Calculated properties

At the GGA-PBEsol level, As substituting for Sn (site 2 of 7) in Ge5Sn7 in Cm (14.3% As) shows a density of states within about 0.4 eV of the Fermi level of 0.251 states/eV per atom.

At the PW91 level, a Mo-on-Ti substitution (Mo_Ti) (site 1 of 2) in Hf1 N4 Ti2 Zr1 in I-4m2, No. 119 (1/8 substitution) shows a density of states within about 0.4 eV of the Fermi level of 0.412 states/eV per atom.

According to r2SCAN+rVV10, Mo2 Se1 Te7 V2 in P3m1, No. 156 has a density of states within about 0.4 eV of the Fermi level of 0.267 states/eV per atom, a spin polarisation near the Fermi level of 23.41 % and a largest spin moment on one atom of 1.171 μB.

At the DFT-LDA level, NiAl in Cmmm (under +1.6% of biaxial strain in the (110) plane) shows a density of states within about 0.4 eV of the Fermi level of 0.424 states/eV per atom.

According to rev-vdW-DF2, a N-on-O substitution (N_O) (next to 2 Ir and 1 Ru) in Hf1 Ir1 O8 Ru2 in P2/m, No. 10 (N doping level: 6.25%) has a density of states within about 0.4 eV of the Fermi level of 0.566 states/eV per atom.

At the DFT-LDA level, a neutral vacant Si site (Va_Si) in Li15 Si4 in I-43d, No. 220 (38-site supercell) (remark: doubtful) shows a density of states within about 0.4 eV of the Fermi level of 0.193 states/eV per atom.

According to DFT-LDA, a neutral vacant Ni site (Va_Ni) in cubic Laves phase ScNi2 (24-site supercell) has a density of states within about 0.4 eV of the Fermi level of 0.830 states/eV per atom.

According to GGA-PBE, a Ga-on-Sn substitution (Ga_Sn) (next to 1 Si and 3 Sn) in Ge1 Si1 Sn2 in R3m, No. 160 (1/14 substitution) has a density of states within about 0.4 eV of the Fermi level of 0.200 states/eV per atom.

According to DFT-LDA, a Sb-on-Ge substitution (Sb_Ge) (site 2 of 3) in Ge3 Si5 Ti4 in C2, No. 5 (1/9 substitution) has a density of states within about 0.4 eV of the Fermi level of 0.354 states/eV per atom.

According to GGA-PBEsol, W substituting for Mo in MoGe2 in Pnma (12.5% W) has a density of states within about 0.4 eV of the Fermi level of 0.146 states/eV per atom.

At the GGA-PBE level, Ge1 Si1 Ti1 in C2/c, No. 15 shows a density of states within about 0.4 eV of the Fermi level of 0.373 states/eV per atom.

According to LAK, Hf1 N4 Ti3 in R-3m, No. 166 has a density of states within about 0.4 eV of the Fermi level of 0.397 states/eV per atom.